Calculations on PbFeMo2O8 (C2/m) with r²SCAN+U yield a nearest-neighbour Mo–O distance of 1.73 angstrom, a nearest-neighbour Fe–O distance of 2.09 angstrom and a nearest-neighbour Pb–O distance of 2.60 angstrom.

With r2SCAN meta-GGA, we obtain for B2 PdZn a nearest-neighbour Pd–Zn distance of 2.62 angstrom.

Calculations on Mn<sub>2</sub>NiGe<sub>2</sub> (No. 26) with r2SCAN meta-GGA yield a nearest-neighbour Mn–Ge distance of 2.43 angstrom and a nearest-neighbour Ni–Ge distance of 2.51 angstrom.

Calculations on Na<sub>3</sub>Tl<sub>2</sub>NiO<sub>6</sub> (No. 12) with r²SCAN+U yield a nearest-neighbour Ni–O distance of 1.90 angstrom, a nearest-neighbour Tl–O distance of 2.25 angstrom and a nearest-neighbour Na–O distance of 2.34 angstrom.